DFT results

Ge3Te4 (Cmmm, #65) / r²SCAN / bulk modulus 42 GPa
K2NiF4-type AlCaNdO4 (I4mm, #107) / HSE (remark: 4f levels left out) / calculated least direct gap 5.16 eV
ZnCN2 (I-4m2) / r2SCAN+rVV10 / density 3.42 g/cm³ / energy above competing phases 5 meV/atom / cohesive energy 4.91 eV/atom
BaSr3O4 (Cmmm) / r²SCAN / bulk modulus 88 GPa
Co4GaGe3 (R3, #146) / r²SCAN / bulk modulus 172 GPa
AgErO2 (R-3m, #166) / Slack's formula on r2SCAN's elastic constants / lattice thermal conductivity at 300 K by Slack's formula 2.1 W/(m K)
Ca2Cu7 (R-3m) / r²SCAN / volume 15.4 Å³ per atom
Ag2HgSiSe2S2 (Pmn21) / HSE / calculated least direct gap 1.10 eV